DFT results

With revPBE, we obtain for GeSi7 (P-4m2) (-1% biaxial strain in the (001) plane) an E(ε) − E(0) of 2.163 meV/atom and a mean in-plane stress σ∥ (positive = tensile) of -1.653 GPa.
With PET-OMAD-S (machine-learned potential), we obtain for alpha-GeTe (R3m) (+2.25% biaxial strain in the (0001) plane) an E(ε) − E(0) of 5.813 meV/atom and a mean in-plane stress σ∥ (positive = tensile) of 1.557 GPa.